Computed values

Ga3Al2AsSb4 (Imm2) by revTPSS => energy of formation -0.11 eV per atom
LiCoO2 (P4/mmm) by PBE+U => net moment 0.92 μB per atom
Al4Cd(10-11) surface (R-3m), 10.0 Å thick film by PBE => calculated band gap 0.00 eV
In3PbPd12 (Im-3m) by MACE-MPA-0 (machine-learned potential) => volume 17.0 Å³ per atom
tetragonal CuI, freestanding sheet, 1 monolayer by LDA => calculated band gap 2.59 eV [experiment: bulk CuI (F-43m): band gap = 3.0 eV (approximate)]
ordered In0.4Ga0.2Al0.4N (R3m), Mg-on-In substitution (Mg_In) (site 2 of 2), 1/6 substitution by MACE-MPA-0 (machine-learned potential) => substitution energy -1.05 eV
α-Ga2O3(0001) surface (R-3c), 9.1 Å thick film by PW91 => ionization potential 6.95 eV
ordered Cd0.5Zn0.5In2O4 (F-43m), N-on-O substitution (N_O) (next to 3 In and 1 Zn), 12.5% N doping by PBEsol => net spin moment of the cell 1 μB, largest spin moment on one atom 0.433 μB